First-principles data

Q: What does PBEsol give for cubic AlCu (No. 221)?
A: The theoretical band gap is 0.00 eV.
Experiment gives AlCu (C2/m) a band gap of 0 eV (metallic, no gap).